Computed values

Crystal  Symmetry  Method  Remark  d ln M/d ln V  K [GPa]
Ga$_{3}$Rh$_{4}$Co  Pmmm  r²SCAN  -  0.41  209
Ga$_{4}$Co$_{2}$Y$_{3}$  C2/m  r²SCAN  -  1.10  82.5
ZnCo$_{2}$Nb$_{2}$  P4/mbm  r²SCAN  -  4.72  173
WFe2Zn  Fm-3m  r²SCAN  -  1.45  180
Fe3IrP2  Pmc21  r²SCAN  -  1.44  221
D022 Pt$_{3}$V  -  r²SCAN  -  2.41  255
TiZr$_{4}$Mg$_{2}$  Cmmm  r²SCAN  -  7.28  57.3
IrNi$_{4}$Co$_{5}$  P1  r²SCAN  -  0.60  230
NbRu$_{3}$Ba$_{4}$O$_{12}$  R$\bar{3}$m  r²SCAN  -  1.12  137
Ta$_{3}$Te$_{4}$  C2/m  r²SCAN  -  4.63  73.2
RhNi$_{6}$Cr$_{2}$  Fmmm  r²SCAN  -  2.25  185
Fe$_{8}$Zr$_{3}$Ge  R3m  r²SCAN  -  1.00  145
RhMn$_{2}$Se$_{4}$  C2/m  r²SCAN  -  0.46  74.7
MnCoSe$_{2}$  P$\bar{4}$m2  r²SCAN+rVV10  -  0.20  21.3
Ir$_{2}$RhNi  I$\bar{4}$m2  r²SCAN  -  5.10  302
ZrLaBa$_{2}$O$_{6}$  C2/m  r²SCAN  -  0.48  103
Al$_{3}$Mn$_{2}$Si$_{2}$  Cm  r²SCAN  -  12.2  123
NdCo3Ga2  P6/mmm  r²SCAN  4f moments left out  1.55  121
Co$_{7}$Pr$_{2}$B$_{3}$  P6/mmm  r²SCAN  4f moments left out  1.63  173
AgCr2Te4  Fd-3m  r²SCAN+rVV10  -  0.67  59.3
VMn  Pm-3m  r²SCAN  -  1.97  89.9
CoPrC$_{2}$  Cc  r²SCAN  4f moments left out  5.28  164
La5Ag4  C2/m  r²SCAN  -  0.97  43.7
Ga$_{2}$Ni$_{5}$Sb  I4/mmm  r²SCAN  -  4.97  177
MnFeTiP$_{3}$O$_{12}$  R3c  r²SCAN+U  -  0.07  141
TaIrRhO$_{6}$  P4$_{2}$nm  r²SCAN  -  0.21  266
Y2HfZn6  P6/mmm  r²SCAN  -  -1.08  85.4
Ba4Sr2Pd  C2/m  r²SCAN  -  -0.10  10.6
Cr$_{5}$SiB$_{2}$  I4/mcm  r²SCAN  -  3.39  163
ZnCuCoZr$_{2}$  P2$_{1}$/m  r²SCAN  -  4.25  114
Al$_{2}$PdMn  P4/mmm  r²SCAN  -  0.84  130
SrBiTeO6  P-31c  r²SCAN  -  -0.02  72.2